Computed values

Compound; Symmetry; System; Method; Remark; Result
La5Ru3Al2; I213, No. 199; cell and coordinates from the r²SCAN meta-GGA; LAK + Boltzmann transport with a constant mean free path; the same calculation in r2SCAN missed its lab check; ordinary weak-field Hall coefficient at 295 K (negative if electron-like) -1.91 ×10⁻¹⁰ m³/C
Lu3Ni7B2; P63/mmc, No. 194; cell and coordinates from the r²SCAN meta-GGA; r²SCAN + Boltzmann transport with a constant relaxation time; this method missed its lab check on Hall coefficients for a constant mean free path; "ordinary weak-field Hall coefficient at 295 K (negative if electron-like) (field along a) -3.07 ×10⁻¹⁰ m³/C; ordinary weak-field Hall coefficient at 295 K (negative if electron-like) (field along c) -1.15 ×10⁻¹⁰ m³/C; ordinary weak-field Hall coefficient at 295 K (negative if electron-like) (averaged over directions) -2.43 ×10⁻¹⁰ m³/C"
Mg5Hg3; P63/mcm, No. 193; cell and coordinates from the r²SCAN meta-GGA; r²SCAN + Boltzmann transport with a constant mean free path; this method missed its lab check; "ordinary weak-field Hall coefficient at 295 K (negative if electron-like) (field along a) 4.77 ×10⁻¹⁰ m³/C; ordinary weak-field Hall coefficient at 295 K (negative if electron-like) (field along c) 3.99 ×10⁻¹⁰ m³/C; ordinary weak-field Hall coefficient at 295 K (negative if electron-like) (averaged over directions) 4.51 ×10⁻¹⁰ m³/C"
SrHg2; P6/mmm; r2SCAN structure; HSE06 + Boltzmann transport with a constant mean free path; "the same calculation in r2SCAN missed its lab check; the lattice has imaginary phonons at 295 K in one or more functionals; a component's sign depends on the scattering that is assumed"; "ordinary weak-field Hall coefficient at 295 K (negative if electron-like) (field along a) -0.227 ×10⁻¹⁰ m³/C; ordinary weak-field Hall coefficient at 295 K (negative if electron-like) (field along c) 8.39 ×10⁻¹⁰ m³/C; ordinary weak-field Hall coefficient at 295 K (negative if electron-like) (averaged over directions) 2.65 ×10⁻¹⁰ m³/C"
Nb7As4; C2/m, No. 12; r²SCAN geometry, b < c < a setting; r²SCAN + Boltzmann transport with a constant relaxation time; "this method missed its lab check on Hall coefficients for a constant mean free path; a component's sign depends on the scattering that is assumed"; ordinary weak-field Hall coefficient at 295 K (negative if electron-like) (averaged over directions) -2.76 ×10⁻¹⁰ m³/C
AuAl; P21/m, No. 11; r2SCAN-optimized geometry with lattice parameters b < a < c; r²SCAN + Boltzmann transport with a constant relaxation time; "this method missed its lab check on Hall coefficients for a constant mean free path; a component's sign depends on the scattering that is assumed; so anisotropic that a polycrystal's value can lie far from the mean"; ordinary weak-field Hall coefficient at 295 K (negative if electron-like) (averaged over directions) 0.039 ×10⁻¹⁰ m³/C
SrAuSi3; I4mm; r2SCAN structure; LAK + Boltzmann transport with a constant relaxation time; "the same calculation in r2SCAN missed its lab check on Hall coefficients for a constant mean free path; so anisotropic that a polycrystal's value can lie far from the mean"; "ordinary weak-field Hall coefficient at 295 K (negative if electron-like) (field along a) 5.43 ×10⁻¹⁰ m³/C; ordinary weak-field Hall coefficient at 295 K (negative if electron-like) (field along c) 6.04 ×10⁻¹⁰ m³/C; ordinary weak-field Hall coefficient at 295 K (negative if electron-like) (averaged over directions) 5.64 ×10⁻¹⁰ m³/C"
Li2CdSn; Fm-3m; r2SCAN structure; r²SCAN + SOC + Boltzmann transport with a constant mean free path; "the same calculation in r2SCAN missed its lab check; the lattice has imaginary phonons at 295 K in one or more functionals; the mean Hall coefficient's sign depends on the scattering that is assumed"; ordinary weak-field Hall coefficient at 295 K (negative if electron-like) -0.317 ×10⁻¹⁰ m³/C
Rh6Sn4B; P63/mmc; r2SCAN structure; LAK + Boltzmann transport with a constant relaxation time; "the same calculation in r2SCAN missed its lab check on Hall coefficients for a constant mean free path; a component's sign depends on the scattering that is assumed; so anisotropic that a polycrystal's value can lie far from the mean"; "ordinary weak-field Hall coefficient at 295 K (negative if electron-like) (field along a) 10.1 ×10⁻¹⁰ m³/C; ordinary weak-field Hall coefficient at 295 K (negative if electron-like) (field along c) -8.38 ×10⁻¹⁰ m³/C; ordinary weak-field Hall coefficient at 295 K (negative if electron-like) (averaged over directions) 3.96 ×10⁻¹⁰ m³/C"
Nb3Ru5B2; P4/mbm; r2SCAN structure; LAK + Boltzmann transport with a constant mean free path; "the same calculation in r2SCAN missed its lab check; so anisotropic that a polycrystal's value can lie far from the mean"; "ordinary weak-field Hall coefficient at 295 K (negative if electron-like) (field along a) 5.15 ×10⁻¹⁰ m³/C; ordinary weak-field Hall coefficient at 295 K (negative if electron-like) (field along c) 87.9 ×10⁻¹⁰ m³/C; ordinary weak-field Hall coefficient at 295 K (negative if electron-like) (averaged over directions) 32.7 ×10⁻¹⁰ m³/C"
Chevrel-phase LaMo6S8; -; cell and coordinates from the r²SCAN meta-GGA; r²SCAN + Boltzmann transport with a constant relaxation time; "this method missed its lab check on Hall coefficients for a constant mean free path; so anisotropic that a polycrystal's value can lie far from the mean"; "ordinary weak-field Hall coefficient at 295 K (negative if electron-like) (field along a) 11.0 ×10⁻¹⁰ m³/C; ordinary weak-field Hall coefficient at 295 K (negative if electron-like) (field along c) 54.7 ×10⁻¹⁰ m³/C; ordinary weak-field Hall coefficient at 295 K (negative if electron-like) (averaged over directions) 25.6 ×10⁻¹⁰ m³/C"
Zr5GeSb3; P63/mcm, No. 193; cell and coordinates from the r²SCAN meta-GGA; r²SCAN + SOC + Boltzmann transport with a constant mean free path; the same calculation in r2SCAN missed its lab check; "ordinary weak-field Hall coefficient at 295 K (negative if electron-like) (field along a) -17.9 ×10⁻¹⁰ m³/C; ordinary weak-field Hall coefficient at 295 K (negative if electron-like) (field along c) -2.23 ×10⁻¹⁰ m³/C; ordinary weak-field Hall coefficient at 295 K (negative if electron-like) (averaged over directions) -12.7 ×10⁻¹⁰ m³/C"
YRhGa; Pnma; r2SCAN structure, axes b < a < c; r²SCAN + Boltzmann transport with a constant relaxation time; "this method missed its lab check on Hall coefficients for a constant mean free path; so anisotropic that a polycrystal's value can lie far from the mean"; "ordinary weak-field Hall coefficient at 295 K (negative if electron-like) (field along a) 4.78 ×10⁻¹⁰ m³/C; ordinary weak-field Hall coefficient at 295 K (negative if electron-like) (field along b) -8.37 ×10⁻¹⁰ m³/C; ordinary weak-field Hall coefficient at 295 K (negative if electron-like) (field along c) 3.58 ×10⁻¹⁰ m³/C; ordinary weak-field Hall coefficient at 295 K (negative if electron-like) (averaged over directions) -0.003 ×10⁻¹⁰ m³/C"
YPtSn; Pnma; r2SCAN structure, axes b < a < c; r²SCAN + Boltzmann transport with a constant relaxation time; "this method missed its lab check on Hall coefficients for a constant mean free path; a component's sign depends on the scattering that is assumed; so anisotropic that a polycrystal's value can lie far from the mean"; "ordinary weak-field Hall coefficient at 295 K (negative if electron-like) (field along a) 8.42 ×10⁻¹⁰ m³/C; ordinary weak-field Hall coefficient at 295 K (negative if electron-like) (field along b) 0.473 ×10⁻¹⁰ m³/C; ordinary weak-field Hall coefficient at 295 K (negative if electron-like) (field along c) 4.77 ×10⁻¹⁰ m³/C; ordinary weak-field Hall coefficient at 295 K (negative if electron-like) (averaged over directions) 4.55 ×10⁻¹⁰ m³/C"
La3Sn4; Cmcm; r2SCAN structure, axes a < b < c; LAK + Boltzmann transport with a constant mean free path; the same calculation in r2SCAN missed its lab check; "ordinary weak-field Hall coefficient at 295 K (negative if electron-like) (field along a) 3.13 ×10⁻¹⁰ m³/C; ordinary weak-field Hall coefficient at 295 K (negative if electron-like) (field along b) 15.3 ×10⁻¹⁰ m³/C; ordinary weak-field Hall coefficient at 295 K (negative if electron-like) (field along c) 11.4 ×10⁻¹⁰ m³/C; ordinary weak-field Hall coefficient at 295 K (negative if electron-like) (averaged over directions) 9.96 ×10⁻¹⁰ m³/C"
SrCd2Ge2; I4/mmm, No. 139; cell and coordinates from the r²SCAN meta-GGA; PBEsol + Boltzmann transport with a constant mean free path; "the same calculation in r2SCAN missed its lab check; the mean Hall coefficient's sign depends on the scattering that is assumed"; "ordinary weak-field Hall coefficient at 295 K (negative if electron-like) (field along a) -0.074 ×10⁻¹⁰ m³/C; ordinary weak-field Hall coefficient at 295 K (negative if electron-like) (field along c) -0.918 ×10⁻¹⁰ m³/C; ordinary weak-field Hall coefficient at 295 K (negative if electron-like) (averaged over directions) -0.355 ×10⁻¹⁰ m³/C"
TaSe3; P21/m; r2SCAN structure, axes b < a < c; HSE06 + Boltzmann transport with a constant relaxation time; "the same calculation in r2SCAN missed its lab check on Hall coefficients for a constant mean free path; without dispersion, so weakly bound layers or chains may lie too far apart; its Fermi surface is small, so slight doping could change this greatly; the mean Hall coefficient's sign depends on the scattering that is assumed; so anisotropic that a polycrystal's value can lie far from the mean"; ordinary weak-field Hall coefficient at 295 K (negative if electron-like) (averaged over directions) -477 ×10⁻¹⁰ m³/C
4H hexagonal Ag; -; cell and coordinates from the r²SCAN meta-GGA; HSE06 + Boltzmann transport with a constant mean free path; the same calculation in r2SCAN missed its lab check; "ordinary weak-field Hall coefficient at 295 K (negative if electron-like) (field along a) -0.784 ×10⁻¹⁰ m³/C; ordinary weak-field Hall coefficient at 295 K (negative if electron-like) (field along c) -0.493 ×10⁻¹⁰ m³/C; ordinary weak-field Hall coefficient at 295 K (negative if electron-like) (averaged over directions) -0.687 ×10⁻¹⁰ m³/C"
Zr3AlN; Cmcm, No. 63; r2SCAN cell and atomic positions, with b > c > a; PBEsol + Boltzmann transport with a constant relaxation time; "the same calculation in r2SCAN missed its lab check on Hall coefficients for a constant mean free path; so anisotropic that a polycrystal's value can lie far from the mean"; "ordinary weak-field Hall coefficient at 295 K (negative if electron-like) (field along a) 7.27 ×10⁻¹⁰ m³/C; ordinary weak-field Hall coefficient at 295 K (negative if electron-like) (field along b) 0.597 ×10⁻¹⁰ m³/C; ordinary weak-field Hall coefficient at 295 K (negative if electron-like) (field along c) -3.61 ×10⁻¹⁰ m³/C; ordinary weak-field Hall coefficient at 295 K (negative if electron-like) (averaged over directions) 1.42 ×10⁻¹⁰ m³/C"
Cu2ZnGeTe4; I-42m, No. 121; cell and coordinates from the r²SCAN meta-GGA; r²SCAN + SOC + Boltzmann transport with a constant relaxation time; "the same calculation in r2SCAN missed its lab check on Hall coefficients for a constant mean free path; without dispersion, so weakly bound layers or chains may lie too far apart; its Fermi surface is small, so slight doping could change this greatly; it has a gap, or nearly one, in some functional, so may be no metal; a component's sign depends on the scattering that is assumed"; "ordinary weak-field Hall coefficient at 295 K (negative if electron-like) (field along a) -281 ×10⁻¹⁰ m³/C; ordinary weak-field Hall coefficient at 295 K (negative if electron-like) (field along c) -373 ×10⁻¹⁰ m³/C; ordinary weak-field Hall coefficient at 295 K (negative if electron-like) (averaged over directions) -311 ×10⁻¹⁰ m³/C"
Na2Ca2Ta3O10; I4/mmm; r2SCAN structure; LAK + Boltzmann transport with a constant relaxation time; "the same calculation in r2SCAN missed its lab check on Hall coefficients for a constant mean free path; the mean Hall coefficient's sign depends on the scattering that is assumed; may not be converged; so anisotropic that a polycrystal's value can lie far from the mean; numerically unsure, as it hardly conducts in one direction"; "ordinary weak-field Hall coefficient at 295 K (negative if electron-like) (field along a) 22.3 ×10⁻¹⁰ m³/C; ordinary weak-field Hall coefficient at 295 K (negative if electron-like) (field along c) -14.3 ×10⁻¹⁰ m³/C; ordinary weak-field Hall coefficient at 295 K (negative if electron-like) (averaged over directions) 10.1 ×10⁻¹⁰ m³/C"
Nb5Si3B; P63/mcm; r2SCAN structure; LAK + Boltzmann transport with a constant relaxation time; "the same calculation in r2SCAN missed its lab check on Hall coefficients for a constant mean free path; the mean Hall coefficient's sign depends on the scattering that is assumed"; "ordinary weak-field Hall coefficient at 295 K (negative if electron-like) (field along a) -5.42 ×10⁻¹⁰ m³/C; ordinary weak-field Hall coefficient at 295 K (negative if electron-like) (field along c) 1.67 ×10⁻¹⁰ m³/C; ordinary weak-field Hall coefficient at 295 K (negative if electron-like) (averaged over directions) -3.06 ×10⁻¹⁰ m³/C"
NbReSi; P-62m, No. 189; cell and coordinates from the r²SCAN meta-GGA; LAK + Boltzmann transport with a constant relaxation time; "the same calculation in r2SCAN missed its lab check on Hall coefficients for a constant mean free path; so anisotropic that a polycrystal's value can lie far from the mean"; "ordinary weak-field Hall coefficient at 295 K (negative if electron-like) (field along a) -4.56 ×10⁻¹⁰ m³/C; ordinary weak-field Hall coefficient at 295 K (negative if electron-like) (field along c) -9.35 ×10⁻¹⁰ m³/C; ordinary weak-field Hall coefficient at 295 K (negative if electron-like) (averaged over directions) -6.15 ×10⁻¹⁰ m³/C"
Rh5Ga2As; Pbam; r2SCAN structure, axes c < a < b; PBEsol + Boltzmann transport with a constant mean free path; the same calculation in r2SCAN missed its lab check; "ordinary weak-field Hall coefficient at 295 K (negative if electron-like) (field along a) 0.839 ×10⁻¹⁰ m³/C; ordinary weak-field Hall coefficient at 295 K (negative if electron-like) (field along b) 0.441 ×10⁻¹⁰ m³/C; ordinary weak-field Hall coefficient at 295 K (negative if electron-like) (field along c) 0.642 ×10⁻¹⁰ m³/C; ordinary weak-field Hall coefficient at 295 K (negative if electron-like) (averaged over directions) 0.641 ×10⁻¹⁰ m³/C"